DFT results

1. tungsten(VI) oxide (WO3) in I-42d, (310) surface: DFT-r2SCAN (remark: perhaps lowered by a distortion) specific surface energy 0.62 J/m^2
2. Ba8Ta15TcO47F in P1: DFT-r2SCAN (remark: the magnetic order is undecided) largest site-resolved magnetic moment 1.63 μ_B, spontaneous magnetization 0.03 T, E(lowest non-FM order) − E(FM) 0.0 meV per magnetic atom
3. Ba2BiRuO6 in P63/mmc: DFT-r2SCAN heat of formation -2.02 eV per atom
4. TaNb2O6 in P21/c: DFT-r2SCAN density 7.30 g/cm³, ΔE vs. competing phases 38 meV/atom, cohesive energy E_c 7.02 eV per atom